Simulation summary

Al4PAs2Sb [P-42m] by DFT-PBEsol => bulk modulus K 70 GPa
RbNa2BN2 [I4/mmm, tetragonal] by rev-vdW-DF2 => bulk modulus K 45 GPa
ordered Hg0.25Zn0.75Se0.25Te0.5S0.25 [Pm, monoclinic] by PET-OMat-S (machine-learned potential) => bulk modulus K 46 GPa
TlCu2InCl6 [R-3, rhombohedral] by DFT-PBEsol => bulk modulus K 22 GPa
MgSnO3 [R3c] by DFT (r2SCAN) => bulk modulus K 177 GPa
Ir2CoCuAl4 [C222, orthorhombic] by DFT-PBEsol => bulk modulus K 192 GPa